DFT results

zero-bias MIM junction of FE ZrO₂(001) (Pca2_1) with W(110) on both sides, 8 cation planes thick, bcc W strained to fit the film, abrupt single-domain model, polarization counted from cubic fluorite, with 1/2 O added and 1/2 H added for each outermost cation at its top interface, polarized away from the top interface, at the interface that the polarization points toward; r2SCAN+rVV10 (remark: not checked against measurements); areal density of contacts from the film's O to the electrode's W 8.8 per nm²; shortest length of contacts from the film's O to the electrode's W 2.01 Å; mean length of contacts from the film's O to the electrode's W 2.08 Å; areal density of contacts from the film's Zr to the electrode's W 28.8 per nm²; shortest length of contacts from the film's Zr to the electrode's W 2.83 Å; mean length of contacts from the film's Zr to the electrode's W 3.25 Å